First-principles data

| crystal | case | functional | remark | result |
|---|---|---|---|---|
| near-surface diffusion of atomic H into the Pd(111) slab | H coverage 10.1 nm⁻² (6 atoms/cell), the most weakly held atom hopping from its lowest-energy site in the top 2.15 Å to its lowest-energy site 2.15–4.3 Å down, the rest remaining on the surface, no tunneling | rev-vdW-DF2 + harmonic transition-state theory | not checked against measurements | log₁₀(k/s⁻¹) at 200 °C 9.5; log₁₀(k/s⁻¹) at 300 °C 10.1; log₁₀(k/s⁻¹) at 400 °C 10.4 |
| near-surface diffusion of atomic O into the Ru(101̄1) slab | 10.6 oxygen adatoms per square nanometer (7 per cell), all left on the surface but the most weakly bound, which moves from its best buried site no deeper than 2.15 Å to its best site 2.15 to 4.3 Å deep | BEEF-vdW + harmonic transition-state theory on rescaled rev-vdW-DF2 geometries and vibrations | not checked against measurements; a host atom moved far off its site | log₁₀(k/s⁻¹) at 200 °C -8.5; log₁₀(k/s⁻¹) at 300 °C -4.8; log₁₀(k/s⁻¹) at 400 °C -2.2 |
| diffusion of subsurface F toward the Si-terminated NiSi₂(111) surface | F adlayer at 5.9 at./nm² (3 at./cell), only the most weakly held atom starting below the surface, from its energetically preferred site within a depth of 2.58 Å to its preferred surface site | BEEF-vdW + harmonic transition-state theory on rescaled rev-vdW-DF2 geometries and vibrations | not checked against measurements; a whole plane shifted sideways, so it may depend on the slab's size; the saddle leads to a state with another adatom moved | log₁₀(k/s⁻¹) at 200 °C 4.2; log₁₀(k/s⁻¹) at 300 °C 5.6; log₁₀(k/s⁻¹) at 400 °C 6.7 |
| amorphous Ta2O5 | reaction Ta-O + HBr → Ta-Br + H-O of one molecule with one Ta-O bond, at one 2.01 Å bond picked for a low transition state, with the attacked Ta bonded to 5 O, and the leaving O to 3 Ta at angles of 100° and 141° to the bond | transition-state theory on r²SCAN+rVV10 | not checked against measurements; a learned potential made the glass; the search is unsure in glasses with a metal; the attacked bond doesn't fully break; no tunnelling or back reaction | common logarithm of the rate constant in s⁻¹ at T = 400 °C, given a molecule neighboring the bond 10.7; decadic logarithm of the rate in s⁻¹, normalised per bond, with the dissolved molecules in equilibrium with 1 bar of gas at 400 °C 0.3; common logarithm of the rate constant in s⁻¹ at T = 900 °C, given a molecule neighboring the bond 11.6; decadic logarithm of the rate in s⁻¹, normalised per bond, with the dissolved molecules in equilibrium with 1 bar of gas at 900 °C 2.5 |
| a-WO₃ | reaction W-O + H2 → W-H + H-O of one molecule with one W-O bond, at one typical W–O bond of length 1.69 Å, with 5 O on the attacked W and 1 W on the leaving O | transition-state theory on r²SCAN+rVV10 | not checked against measurements; a learned potential made the glass; its cells are open ones, with large voids; the search is unsure in glasses with a metal; reducing the cations instead may be far more favourable; the attacked bond doesn't fully break; no tunnelling or back reaction | common logarithm of the rate constant in s⁻¹ at T = 400 °C, given a molecule neighboring the bond -2.8; decadic logarithm of the rate in s⁻¹, normalised per bond, with the dissolved molecules in equilibrium with 1 bar of gas at 400 °C -6.8; common logarithm of the rate constant in s⁻¹ at T = 900 °C, given a molecule neighboring the bond 2.8; decadic logarithm of the rate in s⁻¹, normalised per bond, with the dissolved molecules in equilibrium with 1 bar of gas at 900 °C -1.1 |
| N ingress at the Al-terminated (100) face of NiAl | initial state: most stable surface site, final state: most stable subsurface site down to 2.15 Å, moving atom: the most weakly adsorbed of 7 N per cell (10.6 nm⁻²), others remain adsorbed | BEEF-vdW + harmonic transition-state theory on rescaled rev-vdW-DF2 geometries and vibrations | not checked against measurements | log₁₀(k/s⁻¹) at 200 °C -50.8; log₁₀(k/s⁻¹) at 300 °C -39.7; log₁₀(k/s⁻¹) at 400 °C -31.8 |
| inward migration of hydrogen at the Si/Ti-terminated (0001) surface of Ti₅Si₃ | 2.1 × 10¹⁴ H atoms/cm², from the preferred adsorption site to the preferred site up to 2.15 Å below the surface, tunneling not included | BEEF-vdW + harmonic transition-state theory on rescaled rev-vdW-DF2 geometries and vibrations | not checked against measurements | log₁₀(k/s⁻¹) at 200 °C 4.5; log₁₀(k/s⁻¹) at 300 °C 6.1; log₁₀(k/s⁻¹) at 400 °C 7.2 |
| inward diffusion of N on ferromagnetic Co (0001) | initial state: most stable surface site, final state: most stable subsurface site down to 2.15 Å, moving atom: the most weakly adsorbed of 5 N per cell (10.5 nm⁻²), others remain adsorbed | r²SCAN+rVV10 + harmonic transition-state theory on rescaled rev-vdW-DF2 geometries and vibrations | not checked against measurements; a lower route may have been missed | log₁₀(k/s⁻¹) at 200 °C 1.8; log₁₀(k/s⁻¹) at 300 °C 3.7; log₁₀(k/s⁻¹) at 400 °C 5.1 |
| H ingress at the Si-terminated (021) face of ZrSi₂ | axes c < a < b, the most weakly bound atom of an adsorbed layer of 9.8 H atoms/nm² (6 per cell), with the others left on the surface, from its most stable site up to 2.58 Å deep to that 2.58 to 5.16 Å deep, no tunneling | BEEF-vdW + harmonic transition-state theory on rescaled rev-vdW-DF2 geometries and vibrations | not checked against measurements | log₁₀(k/s⁻¹) at 200 °C 9.5; log₁₀(k/s⁻¹) at 300 °C 10.2; log₁₀(k/s⁻¹) at 400 °C 10.6 |
| H diffusion toward the bulk at the Mo/Si-terminated (110) face of MoSi₂ in its tetragonal form | inward hop of the weakest-bound adsorbed H (9.3 nm⁻², 5/cell) from its most stable surface site to the most stable site ≤2.15 Å under the surface, other adatoms remaining on top, no tunneling | BEEF-vdW + harmonic transition-state theory on rescaled rev-vdW-DF2 geometries and vibrations | not checked against measurements; metastable, as a structure with two adatoms bonded lies lower | log₁₀(k/s⁻¹) at 200 °C -1.3; log₁₀(k/s⁻¹) at 300 °C 1.2; log₁₀(k/s⁻¹) at 400 °C 3.0 |
| amorphous GeSe | reaction Ge-Ge + NH3 → Ge-NH2 + H-Ge of one molecule with one Ge-Ge bond, at one 2.5 Å bond picked for a low transition state and for a low product, with the attacked Ge bonded to 3 Se and 1 Ge, and the leaving Ge to 4 Ge at angles of 82°, 107° and 112° to the bond | transition-state theory on r²SCAN+rVV10 | not checked against measurements; a learned potential made the glass; may be several orders of magnitude too high; no tunnelling or back reaction | common logarithm of the rate constant in s⁻¹ at T = 25 °C, given a molecule neighboring the bond -3.0; decadic logarithm of the rate in s⁻¹, normalised per bond, with the dissolved molecules in equilibrium with 1 bar of gas at 25 °C -10.9 |
| O out-diffusion at the Al/Ru-terminated RuAl(110) surface | 8 O adatoms per cell (10.5 per nm²), the least tightly bound one going from its lowest-energy absorbed state 2.15–4.3 Å deep to the lowest-energy one up to 2.15 Å deep, the rest staying on the surface | rev-vdW-DF2 + harmonic transition-state theory | not checked against measurements | log₁₀(k/s⁻¹) at 200 °C 3.7; log₁₀(k/s⁻¹) at 300 °C 5.3; log₁₀(k/s⁻¹) at 400 °C 6.5 |
| inward diffusion of N at the Si/Ti-terminated C54-TiSi2(131) surface | axes a < b < c, the most weakly bound atom of an adsorbed layer of 5.4 N atoms/nm² (4 per cell), with the others left on the surface, from its most stable site on the surface to that up to 2.15 Å deep | BEEF-vdW + harmonic transition-state theory on rescaled rev-vdW-DF2 geometries and vibrations | not checked against measurements; a lower route may have been missed | log₁₀(k/s⁻¹) at 200 °C 0.9; log₁₀(k/s⁻¹) at 300 °C 3.1; log₁₀(k/s⁻¹) at 400 °C 4.5 |
| outward diffusion of O at the Si-terminated IrSi(011) surface | axes b < a < c, the most weakly bound atom of an adsorbed layer of 10.2 O atoms/nm² (8 per cell), with the others left on the surface, from its most stable site up to 2.15 Å deep to that on the surface | rev-vdW-DF2 + harmonic transition-state theory | not checked against measurements; the layer reconstructs the surface, and other reconstructions may be lower; a whole plane shifted sideways, so it may depend on the slab's size; the highest saddle may be that of a move along the surface; the saddle leads to a state with a displaced host atom | log₁₀(k/s⁻¹) at 200 °C -3.1; log₁₀(k/s⁻¹) at 300 °C -0.2; log₁₀(k/s⁻¹) at 400 °C 1.7 |
| inward diffusion of H at the stepped Rh(211) surface | the most weakly bound atom of an adsorbed layer of 9.9 H atoms/nm² (7 per cell), with the others left on the surface, from its most stable site up to 2.15 Å deep to that 2.15 to 4.3 Å deep, no tunneling | rev-vdW-DF2 + harmonic transition-state theory | not checked against measurements | log₁₀(k/s⁻¹) at 200 °C 7.0; log₁₀(k/s⁻¹) at 300 °C 8.1; log₁₀(k/s⁻¹) at 400 °C 8.8 |
| amorphous SiOCN with 11% H (modelled as Si40O40N18C10H14) | reaction Si-C + H2S → Si-SH + H-C of one molecule with one Si-C bond, at one 1.86 Å bond picked as typical, with the attacked Si bonded to 2 O, 1 N and 1 C, and the leaving C to 2 H and 2 Si at angles of 109°, 110° and 112° to the bond | transition-state theory on r²SCAN+rVV10 | not checked against measurements; the glass is a bond-switching model; may be several orders of magnitude too high; no tunnelling or back reaction | common logarithm of the rate constant in s⁻¹ at T = 25 °C, given a molecule neighboring the bond -42.4; decadic logarithm of the rate in s⁻¹, normalised per bond, with the dissolved molecules in equilibrium with 1 bar of gas at 25 °C -42.4 |